Simulation summary

Compound & System & Theory & Remark & Result \\
\hline
interstitial C at the coincidence interface of Al-terminated θ-CuAl2(001) with O-terminated α-quartz SiO2(0001) & site of lowest segregation energy, one solute atom per 1.08 nm², near-coincidence match of 3:5 surface cells, in-plane rotation 15°, misfit accommodated by straining SiO2 3.5% and -0.4% & r2SCAN meta-GGA & an idealized interface, with no sites tried inside the SiO2; the partner has distorted & closest C-Al separation at the solute atom 1.91 angstrom; closest C-Cu separation at the solute atom 2.02 angstrom; Voronoi atomic volume of segregated C 10.7 Å3 \\
interstitial C at the coincidence interface of Al-terminated θ-CuAl2(001) with Ti(0001) & most stable solute site, one solute atom every 1.08 nm², 3:15 match of surface cells, rotated 15°, Ti strained 0.1% and -3.6% in-plane & r2SCAN meta-GGA & an idealized interface, with no sites tried inside the Ti; the partner has distorted; the host has moments that may be an artifact; the interface was relaxed in a higher electronic state & closest C-Al separation at the solute atom 2.03 angstrom; closest C-Ti separation at the solute atom 2.05 angstrom; Voronoi atomic volume of segregated C 9.4 Å3 \\
interstitial C at the (101)[010] symmetric tilt grain boundary in θ-CuAl2 & most stable site, one solute atom per 0.92 nm² & r2SCAN meta-GGA & a lower structure of the clean boundary exists & closest C-Al separation at the solute atom 1.94 angstrom; Bader partial charge of the C impurity atom -3.15 e; Voronoi atomic volume of segregated C 10.0 Å3 \\